Computed values

According to r²SCAN, NaZnGe [P21/c] has a net spin moment of 0.00 μ_B/atom.
According to r²SCAN, Rh4Ge3Sb [Pm] has a calculated electronic band gap of 0.00 eV.
At the the study of doping limits (r2SCAN+rVV10, against HSE06's band edges) level, GeSb2Te4 [R3m] shows an n-type pinning energy below the CBM of 0.619 eV and a p-type dopability limit above the valence band edge of -0.13 eV.
At the PET-MAD, on structures that it relaxed and DFT didn't level, the orthorhombic LuFeO3(121) surface (remark: on (121), next to Fe and O) shows a H2 dissociation barrier from the adsorbed state, with energies and relaxed structures from a machine-learned interatomic potential of 0.22 eV, a MLIP transition-state energy for H2 dissociation on MLIP-relaxed structures of -0.12 eV and a co-adsorption energy of neighbouring H2 fragments from a machine-learning interatomic potential at its own optimised geometries of -0.94 eV.
At the PBEsol level, BaRuGa3 [Pm-3m] shows a compression modulus of 84 GPa.
According to r²SCAN, the (100) surface of Sc3ZrN3 [I-43m] has a specific surface energy of 1.41 J/m^2.
According to r2SCAN+rVV10, ZnIn2SnO6 [R3] has a formation energy from the elements of -1.84 eV per atom.
According to r²SCAN, InSiSe3 [R-3] has a compression modulus of 24 GPa.
According to r²SCAN, Ag2CdGeTe2Se2 [C2] has a high-frequency dielectric constant ε∞ (r2SCAN) of 9.78.
At the r²SCAN level, the Y2Si3O3N4(101) surface [P-421m] shows an ionization potential (IP) of 4.74 eV.
At the RPA, on RPBE's structures level, the (0001) surface of AlZr3N2 [P63/mmc] shows a RPA adsorption energy of CO of -3.12 eV.
According to r²SCAN, the Cr2AlC MAX phase(10-12) surface has an electron work function of 4.16 eV.
According to r2SCAN+rVV10, RuGa2 [Fddd] has a crystal elongation from the Wulff construction of 1.1, a flatness of the minimum-surface-energy crystal shape of 1.02, a surface area fraction of the dominant form on the equilibrium crystal shape of 29 %, an area-averaged γ of the equilibrium crystal shape (ECS) of 2.05 J/m^2, an E_f of a 5 nm nanoparticle of -0.233 eV per atom and a sphericity of the Wulff shape of 0.96.
According to r²SCAN, AgTiO(PO4) [Pna21] has a compression modulus of 77 GPa.
According to r²SCAN, Li3DyPd8Sn4 [P4/mmm] has a G-modulus of 34 GPa and a Young's modulus of 93 GPa.
According to r2SCAN+rVV10, RbTb2Ag3Te5 [Cmcm] has a G-modulus of 20 GPa and a Young's modulus of 50 GPa.